Calculated properties

Compound	System	Functional	Shortest non-bonded adsorbate Cl to surface Ru distance [Å]	Maximum adsorption-induced Si–Cl bond length change [Å]	Maximum adsorption-induced Si–H bond length change [Å]
SiH$_{3}$Cl on H-covered Ru(0001) (θ_H = 1 ML, fcc hollows)	coverage 0.99 per nm², intact	r2SCAN+rVV10	3.84	0.005	0.002